Calculated properties

According to r2SCAN, the (10-10) surface of Sc2CoAl3 (P63/mmc) (9.1 Å film) has a surface energy of 1.5 J/m².
According to HSE06, tetragonal barium terbium niobium oxide Ba2TbNbO6 (I4/m) has a calculated band gap of 3.4 eV.
According to HSE06, rhombohedral strontium mercury oxide SrHgO2 (R-3m) has a calculated widest gap near the Fermi level of 3.901 eV and a calculated gap between filled and empty levels of 3.901 eV.
At the TM level, a 2D sheet of monoclinic S2Sb (C2/m) (number of layers: 1) (remark: doubtful: it includes the strain energy of another functional's geometry) shows a formation energy of -0.2 eV per atom.
According to r2SCAN, a (0001) film of NbRu3 (about 9 Å thick, with Co for the outermost Ru) (remark: doubtful) has a density of states within about 0.2 eV of the Fermi level of 0.690 states/eV per atom.
At the PBEsol level, a tin-for-indium substitution (Sn_In) (site 1 of 2) in tetragonal YZnIn6 intermetallic (P4/mmm) (1 out of 24) shows a density of states within about 0.4 eV of the Fermi level of 0.481 states/eV per atom.
According to MACE-MPA-0 (machine-learned potential), a strontium-for-calcium substitution (Sr_Ca) (13-fold site) in tetragonal calcium indium oxide Ca4In2O (I41/amd) (1 out of 16) has a substitution energy of 0.3 eV.
According to HSE06, an aluminum-for-indium substitution (Al_In) (site 2 of 2) in orthorhombic As2GaIn3Sb2 (Pmm2) (1 out of 12) has a calculated gap between filled and empty levels of 0.167 eV.
At the LAK level, a mercury-for-boron substitution (Hg_B) (site 1 of 5) in orthorhombic magnesium boride MgB7 (Imma) (1 out of 28) (remark: doubtful: it includes the strain energy of another functional's geometry) shows a substitution energy of 8.8 eV.
At the r2SCAN level, an arsenic-for-silicon substitution (As_Si) in monoclinic PSiTe2Y4 (P2/m) (1 out of 4) shows a density of states within about 0.4 eV of the Fermi level of 0.300 states/eV per atom.
According to PBEsol+D3(BJ), a sheet of InGaSe3 (C2/m) (1 layer) has an electron effective mass of 0.24 electron masses.
According to HSE06, the (110) surface of Pd3Te (I-4) (14.4 Å film) has a density of states within about 0.2 eV of the Fermi level of 0.277 states/eV per atom.